DFT results

formula  case  theory  remark  excess energy normalised to surface area, averaged over both sides, taking the crystal and free HF and H₂O at 0 K as zero [J m-2]  excess energy over the bulk monoclinic (P21/c) polymorph and free HF and H₂O molecules at 0 K [meV per cation]  E(modified film + released H₂O) − E(bare film + consumed HF), per pair of charges added to the faces [eV]
a free-standing (101) film of 8 cation layers cut from polar orthorhombic (Pca21) HfO2  polar axis c, 1×2 cell, with 1 × (F⁻ added on the positive face and O replaced by F on the negative face) per 73 Å² cell  LDA on r²SCAN+rVV10 geometries  not checked against measurements; includes the effect of the field from its faces' net charge  1.687  527.7  -4.714